{"formula": "NiMgSi3", "sg": "No. 65", "xc": "r²SCAN", "interband ε2 (3 eV)": 19, "interband ε2 (5 eV)": 10}
{"formula": "TiNiRhPd", "sg": "Pmmm", "xc": "r²SCAN", "interband ε2 (0.5 eV)": 20, "interband ε2 (0.75 eV)": 23, "interband ε2 (1 eV)": 27, "interband ε2 (1.25 eV)": 31, "interband ε2 (1.5 eV)": 40, "interband ε2 (2 eV)": 54}